Computed values

With DD-PBE0 on HSE06 geometries, we obtain for Zr_Hf-V_O in m-HfO2 (charge -1, spin 1/2, on the O site with 4 Hf at a mean 2.20 Å, about C1 symmetry, nucleus: Hf with 6 O at 2.08 to 2.21 Å, 3.27 Å from the atom with the most spin) an atomic spin population (Voronoi partitioning) of 0.121 electrons.
With r2SCAN on HSE06 geometries, we obtain for S_C-V_C in 4H-SiC (4H polytype, charge +1, spin 1/2, on the hexagonal site of C and the quasi-cubic site of C, about Cs symmetry, nucleus: Si with 4 C at 1.87 to 1.90 Å, 3.07 Å from the atom with the most spin, mean of 2 alike) an atomic spin population (Voronoi partitioning) of 0.013 electrons.
With DD-PBE0 on HSE06 geometries, we obtain for an Au_Ge center in diamond-cubic Ge (Fd-3m) (at the measured lattice, charge -2, spin 1/2, about Cs symmetry, nucleus: Ge with 4 Ge at 2.43 to 2.46 Å, 6.12 Å from the atom with the most spin) (remark: sensitive to the k-mesh) an atomic spin population (Voronoi partitioning) of 0.015 electrons.
Calculations on Au_Si-Cr_i in Si-I (charge +1, spin 1, about C3v symmetry, nucleus: Si with 3 Si at 2.33 Å and 1 Au at 2.36 Å, 4.95 Å from the atom with the most spin) with r2SCAN on HSE06 geometries (remark: may be spin-contaminated) yield an atomic spin population (Voronoi partitioning) of -0.161 electrons.
With DD-PBE0 on HSE06 geometries, we obtain for a Rh_Al center in sapphire (Al2O3) (charge -1, spin 1/2, about C1 symmetry, nucleus: Rh with 6 O at 2.03 to 2.21 Å, part of the defect and with the most spin) an atomic spin population (Voronoi partitioning) of 0.782 electrons.
With hybrid DFT (HSE06), we obtain for interstitial Mn in zinc-blende SiGe (F-43m) (an ordered alloy, charge +2, spin 5/2, about Td symmetry, nucleus: Ge with 4 Si at 2.40 Å, 4.91 Å from the atom with the most spin, mean of 4 alike) an atomic spin population (Voronoi partitioning) of 0.018 electrons, a s-orbital spin population in the atom's PAW sphere of 0.002 electrons, a p contribution to the site's PAW-sphere spin magnetisation of 0.010 electrons and an atomic d spin population ρ_d (PAW sphere) of 0.001 electrons.
Calculations on Hf on Si's site next to P on Si's site in alpha-quartz SiO2 (P3221) (charge 0, spin 1/2, about C1 symmetry, nucleus: P with 4 O at 1.58 to 1.73 Å, part of the defect and with the most spin) with r2SCAN on HSE06 geometries (remark: this charge is never the stable one) yield an atomic spin population (Voronoi partitioning) of 0.550 electrons.
Calculations on vanadium (V, which isn't a vacancy) on C's site in C (Fd-3m) (charge 0, spin 1/2, about D2d symmetry, nucleus: C with 3 C at 1.50 to 1.51 Å and 1 V at 1.81 Å, 1.81 Å from the atom with the most spin, mean of 4 alike) with r2SCAN on HSE06 geometries yield an atomic spin population (Voronoi partitioning) of 0.000 electrons.
With r2SCAN on HSE06 geometries, we obtain for O_P-Zn_Ga in zinc-blende GaP (F-43m) (charge -1, spin 1/2, about Cs symmetry, nucleus: Ga with 4 P at 2.36 to 2.37 Å, 3.94 Å from the atom with the most spin) (remark: this charge is never the stable one) an atomic spin population (Voronoi partitioning) of 0.022 electrons.
Calculations on Al_La-O_i in A-La2O3 (charge +1, spin 1/2, about C1 symmetry, nucleus: La with 8 O at 2.31 to 2.97 Å, 2.97 Å from the atom with the most spin) with DD-PBE0 on HSE06 geometries yield an atomic spin population (Voronoi partitioning) of -0.003 electrons.
Calculations on Mg on In's site next to a vacancy of P in zinc-blende InP (F-43m) (charge +1, spin 1/2, about C3v symmetry, nucleus: In with 3 P at 2.52 Å, with the most spin, mean of 3 alike) with hybrid DFT (HSE06) (remark: this charge is never the stable one) yield an atomic spin population (Voronoi partitioning) of 0.198 electrons, a s-orbital spin population in the atom's PAW sphere of 0.012 electrons, a p contribution to the site's PAW-sphere spin magnetisation of 0.086 electrons and an atomic d spin population ρ_d (PAW sphere) of 0.004 electrons.
With PBEsol on HSE06 geometries, we obtain for a Fe_Al center in wurtzite AlN (P63mc) (charge 0, spin 5/2, about C3v symmetry, nucleus: Fe with 4 N at 1.95 to 1.97 Å, part of the defect and with the most spin) an atomic spin population (Voronoi partitioning) of 3.814 electrons.
Calculations on a Fe_B center in c-BN (charge -1, spin 2, about D2d symmetry, nucleus: Fe with 4 N at 1.84 Å, part of the defect and with the most spin) with PBEsol on HSE06 geometries (remark: not a gapped ground state in this method) yield an atomic spin population (Voronoi partitioning) of 3.021 electrons.
Calculations on a Mo_Ti center in rutile TiO2 (P42/mnm) (charge 0, spin 1, about C2h symmetry, nucleus: Mo with 6 O at 1.97 to 2.05 Å, part of the defect and with the most spin) with PBEsol on HSE06 geometries yield an atomic spin population (Voronoi partitioning) of 1.189 electrons.
Calculations on Fe_Ga-H_i in monoclinic Ga2O3 (charge 0, spin 2, on the Ga site with 6 O at a mean 2.00 Å, about C1 symmetry, nucleus: Fe with 6 O at 1.99 to 2.30 Å, part of the defect and with the most spin) with r2SCAN on HSE06 geometries yield an atomic spin population (Voronoi partitioning) of 3.661 electrons.
Calculations on an Y_Sn center in rutile SnO2 (charge 0, spin 1/2, about Cs symmetry, nucleus: Y with 6 O at 2.13 to 2.38 Å, part of the defect, 2.38 Å from the atom with the most spin) with r2SCAN on HSE06 geometries yield an atomic spin population (Voronoi partitioning) of -0.007 electrons.
With PBEsol on HSE06 geometries, we obtain for Nb_Zr-V_O in m-ZrO2 (charge 0, spin 1/2, on the O site with 4 Zr at a mean 2.21 Å, about C1 symmetry, nucleus: Zr with 6 O at 2.03 to 2.31 Å, 3.35 Å from the atom with the most spin) an atomic spin population (Voronoi partitioning) of 0.021 electrons.
Calculations on Mg_Si-Ti_Si in β-Si3N4 (P63/m) (charge -1, spin 1/2, about C1 symmetry, nucleus: Si with 4 N at 1.73 to 1.74 Å, 3.33 Å from the atom with the most spin) with PBEsol on HSE06 geometries yield an atomic spin population (Voronoi partitioning) of 0.002 electrons.
With r2SCAN on HSE06 geometries, we obtain for B_Si-Y_Hf in HfSiO4 (I41/amd) (charge -1, spin 1/2, about Cs symmetry, nucleus: Hf with 8 O at 2.10 to 2.26 Å, 4.19 Å from the atom with the most spin) an atomic spin population (Voronoi partitioning) of 0.008 electrons.
Calculations on As on Ga's site next to Be on Ga's site in zinc-blende GaAs (F-43m) (charge 0, spin 1/2, about Cs symmetry, nucleus: Ga with 4 As at 2.45 to 2.46 Å, 14.16 Å from the atom with the most spin) with hybrid DFT (HSE06) yield an atomic spin population (Voronoi partitioning) of 0.005 electrons, a s-orbital spin population in the atom's PAW sphere of 0.002 electrons and a p contribution to the site's PAW-sphere spin magnetisation of 0.002 electrons.
With r2SCAN on HSE06 geometries, we obtain for an Os_In center in bixbyite In2O3 (Ia-3) (charge +1, spin 1, on the In site with 6 O at a mean 2.18 Å, about Ci symmetry, nucleus: In with 6 O at 2.12 to 2.29 Å, 3.35 Å from the atom with the most spin, mean of 2 alike) an atomic spin population (Voronoi partitioning) of 0.013 electrons.
Calculations on Co on Ga's site in InGaZnO4 (P2/m) (Ga and Zn ordered in rows, charge -1, spin 3/2, about Cs symmetry, nucleus: Co with 5 O at 2.00 to 2.26 Å, part of the defect and with the most spin) with DD-PBE0 on HSE06 geometries yield an atomic spin population (Voronoi partitioning) of 2.741 electrons.
With r2SCAN on HSE06 geometries, we obtain for C_O-Ti_Hf in HfZrO4 (Pc) (polar orthorhombic phase, Hf and Zr in alternate (001) planes, charge -1, spin 1/2, on the O site with 2 Hf and 1 Zr at a mean 2.11 Å, about C1 symmetry, nucleus: Zr with 6 O at 2.03 to 2.32 Å and 1 C at 2.27 Å, 2.27 Å from the atom with the most spin) (remark: this charge is never the stable one) an atomic spin population (Voronoi partitioning) of 0.011 electrons.
Calculations on Mn on Ga's site next to Sn on Ga's site in wurtzite GaN (P63mc) (charge +1, spin 2, about C1 symmetry, nucleus: Ga with 4 N at 1.94 to 1.95 Å, 3.18 Å from the atom with the most spin) with PBEsol on HSE06 geometries yield an atomic spin population (Voronoi partitioning) of 0.014 electrons.
Calculations on a Rh_Ge center in rutile GeO2 (P42/mnm) (charge 0, spin 1/2, about D2h symmetry, nucleus: Rh with 6 O at 1.93 to 1.95 Å, part of the defect and with the most spin) with hybrid DFT (HSE06) yield an atomic spin population (Voronoi partitioning) of 0.691 electrons, a s-orbital spin population in the atom's PAW sphere of 0.003 electrons, a p contribution to the site's PAW-sphere spin magnetisation of 0.001 electrons and an atomic d spin population ρ_d (PAW sphere) of 0.683 electrons.